Simulation summary

HISS predicts that Sc2CH2 [P-3m1, No. 164] (using the Sc2CF2 cell parameters) has a calculated smallest direct gap of 1.952 eV.